crystal & symmetry & functional & computed band gap [eV] \\
\hline
monoclinic PtTe2F & C2/m & HSE06 & 0.63 \\